| Formula | Symmetry | measured | Theory | ρ [g/cm^3] |
|---|---|---|---|---|
| NaAlO2 | I-42d | NaAlO2 (β, Pna21): density = 2.693 g/cm³ | DFT-r2SCAN | 2.79 |